Computed values

Q: What does HSE06 give for NiMnF$_{8}$ (Imm2, no. 44)?
A: The calculated lowest direct bandgap is 2.92 eV.